DFT results

Compound, Case, Functional, Remark, Result
nitrogen substituting for oxygen near the interface of amorphous SiO2 on amorphous InGaZnO4, "5.5 Å from interface 1 in a-SiO2, coordinated by 2 Si", TASK, one site in one model; the same calculation in HSE06 missed its lab check, "E_t − E_v (0/-1), a-InGaZnO4 1.96 eV"
"N replacing O, plus added H, near the interface of an amorphous Al2O3 layer on amorphous InGaZnO4", 2.7 angstroms inside the InGaZnO4 (amorphous) from interface 2, HSE06, one site in one model; a metastable level; the glass itself may hold the carrier; the passivant doesn't stay bonded at the defect; a nearby site is lower; a lower state of another sort isn't counted; includes a wider rearrangement of the stack; an unsure charge correction; this method missed its lab check, "E_t − E_v (+6/+5), a-InGaZnO4 1.72 eV; E_t − E_v (+5/+4), a-InGaZnO4 1.64 eV"